Compound	Case	Theory	Remark	Result
amorphous oxide with a metal composition of In:Ga:Zn = 1:1:4	O atom (bonded to 2 In and 2 Zn; 3.45 Å from the defect) at an O vacancy (charge +2; the missing O was bonded to 2 In and 2 Zn; nearest metals Zn at 2.2 Å, Zn at 2.2 Å, Ga at 2.7 Å, In at 2.8 Å and In at 2.9 Å)	LAK on r2SCAN geometries	such values missed their lab check; a learned potential made the glass	¹⁷O quadrupolar coupling constant C_Q -2.64 MHz
reaction Mo((CH3)3CN)2Cl2* → Mo((CH3)3CN)Cl2* + (CH3)3CN* on Mo(110) precovered with 5.7 CH3 per nm²	1.75 nm² of surface per periodic cell	harmonic transition-state theory on RPBE//rev-vdW-DF2	the barrier may be too high, as the path starts above the reactants' lowest state; may be too fast, as any rise to the separated fragments isn't counted	log10(reaction probability per collision from the gas) at 300 °C, site blocking by the layer ignored -36.4